Simulation summary

formula	space group	system	method	relative total energy (I-43d phase taken as zero) [meV atom⁻¹]
β-Si3N4	P63/m	started as P63	DFT-PBEsol	-84.00
γ-Ge3N4	Fd-3m	-	DFT-PBEsol	4.63